Computed values

| Compound | Space group | Case | Theory | Result |
|---|---|---|---|---|
| Ga2S5 | C2/m, no. 12 | - | r²SCAN with independent particles and HSE06's gap, at 589 nm | birefringence Δn at 589 nm for a photon energy below the direct gap 1.292; sub-direct-gap refractive index n(589 nm) 3.19 |
| Zr3GeSi (130) | Cmmm, no. 65 | - | DFT (r2SCAN) | work function 3.21 eV |
| HfH2S | P-3m1 | temperature: 600, bands: hse06, carriers: electrons, doping: 19 | phonons at Γ and the response to a field (r²SCAN+rVV10) | static dielectric constant ε_s (AMSET input) 21.3; effective polar-mode energy E_po 85 meV |
| Ca3AlAs3 (100) | Pnma, no. 62 | - | DFT (r2SCAN) | E_surf 0.54 J m⁻² |
| CsPN2 | C2/c, no. 15 | - | rev-vdW-DF2 | volume 19.5 Å³/atom |
| Ga7Te10 | R32, no. 155 | - | hybrid DFT (HSE06) | theoretical min. direct gap 1.64 eV; theoretical band gap in the presence of spin-orbit coupling 1.49 eV |
| Sr6CdZr(BO3)6 | R-3, no. 148 | - | DFT (r2SCAN) | electronic contribution to the dielectric constant from r2SCAN 3.14 |
| Nb3Ni (211) | Pm-3n, no. 223 | no spin | DFT (r2SCAN) | work function 3.89 eV |
| MnCu8 | I4/mmm | (211) surface | DFT (r2SCAN) | E_surf 1.73 J m⁻² |
| TlBa2FeO5 | Cmc21 | - | r²SCAN+U | maximum on-site magnetic moment 3.69 μB; spontaneous magnetization 0.00 T; energy gain of the FM state over the most stable alternative spin configuration -87 meV per magnetic atom |
| Y8P4S3 | C2/m, no. 12 | - | isotropic Eliashberg theory in r²SCAN | T_c (isotropic Migdal–Eliashberg) 0.0 K |
| Sr2LuPaO6 | P21/c, no. 14 | - | hybrid DFT (HSE06) | theoretical min. direct gap 5.45 eV; theoretical band gap in the presence of spin-orbit coupling 5.12 eV |
| LiSc3Rh4 | R-3m, no. 166 | - | DFT (r2SCAN) | bulk elastic modulus 136 GPa |
| AuPO4 | C2/c, no. 15 | - | DFT (r2SCAN) | shear modulus μ 19 GPa; Young's modulus E 47 GPa |
| MgCd2Se3 | Cmc21 | - | r²SCAN+rVV10 | volume 27.6 Å³/atom |
| Ba3CaIr2O9 | P-3m1, no. 164 | - | DFT (r2SCAN) | TDDFT absorption depth at 30.4 nm 17.0 nm; TDDFT absorption depth at 58.4 nm 5.0 nm; TDDFT reflectance at 30.4 nm 2.07 %; TDDFT reflectance at 58.4 nm 15.6 % |